Relaxed structures from a DFT study of Be on B's site at the perfect screw dislocation in BN (F-43m)

They can include metastable forms and reference structures, such as a clean host or a free molecule. Learned potentials proposed many of the starting structures, and made any amorphous part.

The defect in the dipole's cell (B287BeN288, charge +1, net moment 2 μB), relaxed in r2SCAN:
576
Lattice="13.5706 -12.5353 1.2763 13.1723 12.5353 -1.2763 0 0 10.2107" pbc="T T T"
N 7.886 5.988 -0.599
B 9.378 6.495 -0.474
N 9.379 8.044 -0.452
N 16.783 6.038 -0.361
B 18.262 6.556 -0.438
N 10.879 3.886 -0.349
N 15.316 3.936 -0.276
B 12.357 4.421 -0.309
B 16.785 4.478 -0.333
N 12.348 5.985 -0.334
B 13.822 6.522 -0.311
N 13.815 8.087 -0.286
B 10.856 8.575 -0.339
B 15.284 8.625 -0.282
N 10.852 10.134 -0.253
N 13.871 1.825 -0.155
B 15.332 2.367 -0.193
N 15.267 10.193 -0.203
B 12.308 10.679 -0.172
N 12.467 -0.289 0.031
N 16.801 -0.265 0.038
B 9.517 0.206 0.007
B 25.101 0.228 0.009
B 2.738 0.291 0.021
B 13.914 0.255 -0.015
B 16.909 -1.789 0.192
N 8.153 -0.387 0.245
B 7.031 0.4 0.244
N 2.705 1.856 0.166
N 11.04 -2.398 0.252
B 4.151 2.406 0.251
N 4.157 3.955 0.341
B 19.948 -3.901 0.517
N 19.959 -2.343 0.48
B 8.077 -1.875 0.482
N 7.129 1.86 0.517
B 22.012 2.327 0.476
N 22.008 3.89 0.506
B 5.634 4.479 0.46
B 7.132 6.531 0.609
B 6.573 -3.905 0.759
N 6.573 -2.335 0.806
B 21.455 -1.884 0.785
N 20.492 1.849 0.757
B 8.653 2.335 0.801
N 8.641 3.889 0.77
B 19.004 4.479 0.811
N 10.123 5.968 0.848
N 19.012 6.032 0.79
N 5.088 -4.415 0.859
N 17.525 3.969 0.936
B 10.132 4.411 0.87
B 11.604 6.5 0.922
B 16.039 6.548 0.938
N 11.599 8.06 0.949
N 21.543 -0.395 0.994
B 20.391 0.374 1.042
B 17.532 2.404 0.995
N 13.102 3.908 0.999
B 14.574 4.446 0.991
N 14.565 6.012 0.964
N 16.033 8.114 0.961
B 13.069 8.599 1.002
B 3.55 -1.804 1.079
N 11.659 1.799 1.082
N 16.075 1.853 1.102
B 13.123 2.341 1.081
N 13.055 10.164 1.082
B 14.51 10.708 1.118
N 25.852 -0.288 1.244
N 3.498 -0.23 1.249
B 16.1 0.274 1.242
N 10.285 -0.317 1.344
N 14.651 -0.263 1.31
B 11.721 0.228 1.266
B 22.894 0.201 1.261
B 0.547 0.259 1.291
B 4.912 0.333 1.334
B 14.704 -1.83 1.433
N 19.138 -0.261 1.414
N 11.862 -10.735 1.469
B 13.318 -10.191 1.47
B 13.262 -3.937 1.55
N 13.244 -2.374 1.471
B 10.299 -1.881 1.526
N 4.903 1.882 1.525
N 13.299 -8.626 1.552
B 14.767 -8.085 1.559
N 14.761 -6.525 1.587
B 11.796 -6.035 1.631
B 16.236 -5.986 1.612
N 11.79 -4.474 1.604
N 16.23 -4.427 1.59
B 17.708 -3.891 1.632
N 17.696 -2.33 1.559
B 19.179 -1.803 1.613
N 22.798 1.774 1.59
B 10.324 -8.126 1.683
N 10.316 -6.564 1.705
N 8.832 -2.418 1.7
B 6.356 2.417 1.708
N 19.212 -6.51 1.761
B 8.826 -3.958 1.772
N 6.387 3.943 1.788
B 7.327 -6.003 1.944
N 20.706 -4.452 1.881
B 21.25 4.434 1.869
N 7.329 -4.444 1.952
N 19.756 3.942 2.036
B 7.886 4.438 1.958
N 7.886 5.988 1.954
B 22.201 -3.961 2.058
N 22.211 -2.424 2.128
B 19.724 2.405 2.11
B 9.377 6.497 2.079
B 18.262 6.554 2.114
N 9.377 8.047 2.101
B 4.336 -3.897 2.195
B 5.784 -1.797 2.241
N 9.427 1.777 2.235
N 10.879 3.885 2.203
B 12.357 4.421 2.244
B 16.784 4.474 2.219
N 12.348 5.985 2.219
N 16.783 6.035 2.193
B 13.822 6.522 2.241
B 10.854 8.576 2.214
N 4.32 -2.322 2.275
B 23.673 -1.883 2.301
N 18.275 1.873 2.291
B 10.902 2.32 2.285
N 15.316 3.934 2.277
N 13.815 8.087 2.266
B 15.284 8.624 2.271
N 10.849 10.136 2.299
N 15.267 10.193 2.35
N 13.872 1.825 2.398
B 15.332 2.366 2.355
B 12.305 10.68 2.381
N 1.301 -0.258 2.526
N 23.664 -0.32 2.48
N 5.701 -0.203 2.522
B 13.912 0.255 2.538
B 18.289 0.315 2.497
N 12.467 -0.289 2.587
N 16.866 -0.24 2.584
B 9.518 0.205 2.56
B 25.094 0.228 2.56
B 2.737 0.29 2.574
N 14.073 -10.708 2.705
B 15.524 -10.162 2.742
B 12.501 -1.856 2.723
B 16.924 -1.807 2.746
N 2.705 1.855 2.719
B 11.095 -10.216 2.819
N 15.514 -8.601 2.825
N 14.008 -4.45 2.838
B 15.481 -3.911 2.831
N 11.04 -2.399 2.806
N 15.461 -2.348 2.755
N 8.153 -0.387 2.798
B 7.031 0.399 2.797
B 4.151 2.405 2.804
N 11.074 -8.649 2.901
B 12.55 -8.112 2.86
B 16.981 -8.06 2.881
N 12.541 -6.55 2.886
N 16.982 -6.506 2.912
B 14.016 -6.011 2.862
B 11.048 -3.959 2.891
N 4.157 3.955 2.894
B 9.57 -6.039 3.027
B 18.462 -5.98 2.989
N 9.57 -4.485 3.006
N 18.461 -4.424 2.971
N 19.954 -2.356 3.038
B 8.077 -1.875 3.035
B 22.014 2.33 3.029
B 5.634 4.478 3.013
B 19.949 -3.911 3.076
N 7.129 1.86 3.07
N 22.008 3.89 3.058
N 8.08 -6.543 3.152
B 7.132 6.529 3.163
B 6.573 -3.906 3.312
B 21.449 -1.878 3.345
N 20.496 1.857 3.31
N 8.641 3.889 3.322
N 19.011 6.027 3.341
N 5.088 -4.417 3.412
N 6.573 -2.336 3.359
B 8.653 2.335 3.354
B 10.133 4.411 3.422
B 19.004 4.473 3.363
N 10.123 5.969 3.4
N 17.529 3.953 3.482
B 14.573 4.445 3.544
N 14.566 6.011 3.517
B 11.604 6.5 3.474
B 16.039 6.547 3.49
N 11.599 8.061 3.501
N 16.033 8.113 3.514
B 3.55 -1.805 3.631
N 21.521 -0.389 3.559
B 20.395 0.388 3.578
N 11.66 1.799 3.635
B 13.124 2.341 3.633
B 17.526 2.395 3.568
N 13.102 3.907 3.552
B 13.069 8.599 3.554
N 13.055 10.165 3.634
N 16.077 1.851 3.658
B 14.51 10.708 3.67
N 25.846 -0.288 3.796
N 3.498 -0.23 3.801
B 11.722 0.228 3.82
B 22.881 0.201 3.814
B 0.544 0.259 3.843
B 16.111 0.282 3.806
N 10.286 -0.317 3.897
N 14.666 -0.262 3.856
N 19.07 -0.214 3.884
B 4.912 0.333 3.886
N 11.859 -10.736 4.021
B 13.317 -10.191 4.022
N 13.248 -2.372 4.023
B 14.708 -1.829 3.986
N 13.298 -8.627 4.104
B 14.767 -8.086 4.111
N 14.761 -6.525 4.139
N 16.23 -4.427 4.143
B 13.264 -3.936 4.102
N 17.691 -2.33 4.11
B 10.299 -1.882 4.079
B 19.158 -1.801 4.145
N 22.797 1.775 4.143
N 4.903 1.882 4.078
B 10.324 -8.125 4.235
B 11.797 -6.035 4.183
B 16.236 -5.987 4.165
N 11.791 -4.474 4.157
B 17.708 -3.897 4.186
N 10.316 -6.564 4.258
N 19.212 -6.511 4.315
B 8.825 -3.96 4.324
N 8.832 -2.419 4.253
B 6.356 2.416 4.261
N 6.387 3.943 4.34
N 20.706 -4.454 4.434
B 21.251 4.436 4.423
B 7.326 -6.006 4.496
N 7.328 -4.446 4.504
B 7.886 4.437 4.511
N 7.886 5.987 4.507
B 22.201 -3.959 4.612
N 19.757 3.944 4.59
B 9.378 6.496 4.631
B 4.335 -3.897 4.747
N 22.208 -2.419 4.683
B 19.726 2.411 4.666
N 16.784 6.031 4.743
B 18.262 6.553 4.666
N 9.378 8.047 4.653
N 4.32 -2.323 4.827
B 5.784 -1.798 4.793
N 9.427 1.777 4.787
B 10.902 2.32 4.838
N 10.879 3.885 4.756
N 15.317 3.932 4.83
B 12.358 4.421 4.797
B 16.786 4.469 4.772
N 12.348 5.985 4.771
B 13.822 6.522 4.794
N 13.815 8.087 4.819
B 10.855 8.576 4.766
B 15.284 8.625 4.823
B 23.671 -1.881 4.855
N 18.273 1.88 4.85
B 15.332 2.367 4.914
N 10.85 10.136 4.851
N 15.267 10.193 4.902
B 12.306 10.68 4.933
N 23.656 -0.319 5.035
N 13.874 1.824 4.951
N 1.3 -0.258 5.078
N 12.472 -0.289 5.138
N 5.701 -0.203 5.074
N 16.863 -0.235 5.135
B 9.518 0.205 5.113
B 25.09 0.228 5.113
B 2.737 0.29 5.126
B 13.919 0.256 5.092
B 18.285 0.322 5.058
N 14.072 -10.708 5.257
B 15.524 -10.162 5.294
N 15.462 -2.347 5.307
B 12.503 -1.855 5.276
B 16.921 -1.806 5.303
B 7.031 0.399 5.35
N 2.705 1.855 5.271
B 11.094 -10.217 5.371
N 15.514 -8.601 5.378
B 12.549 -8.112 5.413
B 16.981 -8.06 5.434
N 12.542 -6.549 5.438
B 14.016 -6.011 5.415
N 14.009 -4.449 5.39
B 11.049 -3.958 5.444
B 15.481 -3.911 5.385
N 11.042 -2.398 5.358
N 8.153 -0.387 5.35
B 4.151 2.405 5.356
N 4.157 3.955 5.447
N 11.074 -8.649 5.454
N 16.982 -6.505 5.464
B 18.462 -5.98 5.542
N 18.461 -4.423 5.524
B 9.571 -6.039 5.58
N 9.57 -4.485 5.558
B 19.948 -3.908 5.625
N 19.949 -2.344 5.58
B 8.077 -1.876 5.588
N 7.13 1.859 5.623
B 22.017 2.331 5.581
N 22.01 3.891 5.611
B 5.634 4.478 5.566
N 8.081 -6.543 5.704
B 7.132 6.53 5.714
B 6.573 -3.907 5.864
N 6.573 -2.336 5.911
B 21.45 -1.873 5.905
N 20.502 1.86 5.855
B 8.653 2.335 5.906
N 8.641 3.889 5.875
B 19.005 4.476 5.917
N 19.012 6.029 5.894
N 5.088 -4.418 5.963
N 17.53 3.957 6.035
B 10.133 4.411 5.975
N 10.124 5.968 5.953
B 11.605 6.5 6.027
B 16.039 6.548 6.042
B 20.398 0.396 6.13
B 17.528 2.4 6.13
N 13.103 3.907 6.104
B 14.574 4.445 6.098
N 14.566 6.011 6.069
N 11.6 8.06 6.053
N 16.033 8.113 6.065
B 13.07 8.599 6.106
B 3.55 -1.804 6.183
N 21.52 -0.387 6.153
N 11.661 1.799 6.187
N 16.078 1.853 6.214
B 13.125 2.341 6.188
N 13.056 10.165 6.186
B 14.511 10.709 6.222
N 25.847 -0.287 6.347
N 10.286 -0.317 6.449
N 14.668 -0.261 6.409
N 3.498 -0.23 6.354
N 19.062 -0.202 6.391
B 11.723 0.228 6.372
B 22.884 0.203 6.376
B 0.544 0.26 6.395
B 4.912 0.333 6.439
B 16.113 0.285 6.368
B 14.709 -1.828 6.541
N 11.859 -10.736 6.573
B 13.317 -10.191 6.575
N 13.248 -2.371 6.576
B 10.299 -1.881 6.631
N 4.903 1.882 6.63
N 13.298 -8.627 6.657
B 14.767 -8.085 6.664
N 14.761 -6.524 6.692
B 11.797 -6.034 6.736
B 16.236 -5.986 6.718
N 11.792 -4.473 6.709
N 16.23 -4.426 6.696
B 13.265 -3.935 6.655
B 17.708 -3.895 6.739
N 17.69 -2.326 6.659
B 19.154 -1.795 6.686
N 22.801 1.777 6.697
B 10.325 -8.124 6.788
N 10.317 -6.564 6.81
N 8.832 -2.419 6.805
B 6.356 2.417 6.813
N 19.212 -6.511 6.867
B 8.826 -3.959 6.877
N 6.387 3.943 6.893
B 7.327 -6.005 7.049
N 20.706 -4.453 6.984
B 21.253 4.437 6.977
N 7.329 -4.445 7.057
N 19.759 3.948 7.142
B 7.886 4.438 7.063
N 7.886 5.988 7.059
B 22.203 -3.961 7.164
N 22.213 -2.424 7.236
B 19.728 2.414 7.223
B 9.378 6.495 7.183
B 18.262 6.556 7.219
N 9.38 8.044 7.205
B 4.335 -3.897 7.299
B 5.783 -1.798 7.346
N 9.427 1.777 7.34
N 10.879 3.885 7.308
B 12.358 4.421 7.35
B 16.784 4.479 7.325
N 12.348 5.985 7.324
N 16.783 6.038 7.294
B 13.822 6.522 7.346
B 10.856 8.575 7.319
N 4.32 -2.322 7.379
B 23.675 -1.882 7.407
N 18.278 1.887 7.402
B 10.902 2.32 7.391
N 15.316 3.935 7.382
N 13.815 8.087 7.371
B 15.284 8.625 7.376
N 10.853 10.135 7.404
N 13.873 1.825 7.504
B 15.333 2.366 7.473
N 15.267 10.193 7.454
B 12.308 10.68 7.485
N 1.301 -0.258 7.63
N 23.665 -0.318 7.589
N 5.701 -0.203 7.627
B 13.916 0.255 7.646
B 18.299 0.325 7.617
N 12.468 -0.289 7.688
N 16.87 -0.233 7.69
B 9.518 0.205 7.665
B 25.095 0.229 7.666
B 2.737 0.291 7.679
N 14.072 -10.708 7.81
B 15.524 -10.162 7.847
B 12.502 -1.855 7.829
N 2.705 1.856 7.824
B 11.095 -10.216 7.924
N 15.514 -8.6 7.93
N 14.009 -4.449 7.943
B 15.482 -3.909 7.939
N 11.041 -2.398 7.91
N 15.461 -2.345 7.86
B 16.923 -1.8 7.858
N 8.153 -0.387 7.902
B 7.031 0.4 7.902
B 4.151 2.406 7.909
N 11.075 -8.648 8.006
B 12.55 -8.112 7.966
B 16.981 -8.059 7.986
N 12.542 -6.549 7.991
N 16.982 -6.505 8.017
B 14.017 -6.01 7.968
B 11.049 -3.958 7.996
N 4.157 3.955 7.999
B 9.571 -6.038 8.133
B 18.462 -5.978 8.094
N 9.57 -4.484 8.111
N 18.461 -4.42 8.075
N 19.957 -2.352 8.129
B 8.077 -1.875 8.14
B 22.017 2.332 8.135
B 5.634 4.479 8.118
B 19.95 -3.907 8.176
N 7.129 1.86 8.175
N 22.012 3.894 8.164
N 8.082 -6.541 8.257
B 7.132 6.531 8.267
B 6.573 -3.905 8.417
N 20.514 1.859 8.398
N 8.641 3.889 8.428
N 19.013 6.034 8.446
N 5.088 -4.416 8.516
N 6.573 -2.335 8.463
B 21.458 -1.88 8.456
B 8.653 2.335 8.459
B 10.133 4.411 8.528
B 19.005 4.482 8.47
N 10.123 5.968 8.506
N 17.525 3.976 8.579
B 14.574 4.447 8.65
N 14.566 6.012 8.622
B 11.605 6.499 8.579
B 16.039 6.549 8.595
N 11.6 8.06 8.606
N 16.033 8.114 8.618
B 3.55 -1.804 8.736
N 21.551 -0.394 8.717
B 20.415 0.387 8.658
N 11.66 1.799 8.74
B 13.124 2.341 8.74
B 17.532 2.419 8.687
N 13.102 3.908 8.657
B 13.07 8.599 8.659
N 13.056 10.165 8.739
N 16.077 1.856 8.767
B 14.511 10.709 8.775
N 25.851 -0.287 8.9
N 3.498 -0.23 8.906
N 19.125 -0.216 8.879
B 11.721 0.228 8.924
B 22.901 0.203 8.934
B 0.547 0.26 8.947
B 16.116 0.274 8.936
N 10.285 -0.317 9.001
N 14.656 -0.261 8.955
B 4.913 0.333 8.991
N 11.861 -10.735 9.126
B 13.317 -10.191 9.128
N 13.244 -2.373 9.128
B 14.705 -1.829 9.094
N 13.299 -8.626 9.21
B 14.767 -8.085 9.217
N 14.761 -6.524 9.244
N 16.231 -4.424 9.248
B 13.263 -3.936 9.208
N 17.691 -2.318 9.208
B 10.299 -1.881 9.183
B 19.155 -1.768 9.219
N 4.903 1.883 9.183
B 10.325 -8.124 9.341
B 11.797 -6.034 9.289
B 16.236 -5.985 9.27
N 11.791 -4.474 9.262
B 17.709 -3.887 9.291
N 22.802 1.777 9.251
N 10.318 -6.563 9.363
N 19.212 -6.51 9.419
B 8.826 -3.958 9.43
N 8.832 -2.418 9.358
B 6.356 2.417 9.366
N 6.387 3.943 9.445
N 20.706 -4.452 9.537
B 21.252 4.442 9.529
B 7.328 -6.002 9.602
N 7.329 -4.443 9.61
B 7.885 4.438 9.615
B 22.204 -3.964 9.715
N 19.769 3.959 9.692
N 22.217 -2.432 9.786
B 19.708 2.424 9.777
B 4.335 -3.896 9.852
N 4.32 -2.322 9.932
B 5.783 -1.797 9.899
N 9.427 1.777 9.893
N 18.276 1.968 9.929
B 10.902 2.32 9.943
B 23.679 -1.885 9.96
N 23.678 -0.319 10.142
N 1.301 -0.258 10.183
N 5.701 -0.203 10.18
Be 18.304 0.335 10.173
N 14.073 -10.708 10.363
B 15.525 -10.161 10.4
N 15.452 -2.359 10.414
B 12.501 -1.856 10.381
B 11.096 -10.215 10.478
N 15.514 -8.6 10.483
B 12.55 -8.112 10.519
B 16.981 -8.059 10.539
N 12.541 -6.55 10.544
B 14.015 -6.012 10.52
N 14.006 -4.453 10.496
B 11.049 -3.958 10.549
B 15.477 -3.911 10.491
N 11.075 -8.648 10.56
N 16.982 -6.504 10.569
B 18.462 -5.976 10.646
N 18.462 -4.418 10.627
B 9.571 -6.036 10.686
N 9.571 -4.484 10.664
N 8.084 -6.538 10.81
